First-principles data

r2SCAN+rVV10 gives a sheet of PtSSe (double layer, interlayer rotation 180°, Se at the S top site) an interlayer binding energy of the bilayer of 0.171 J/m2.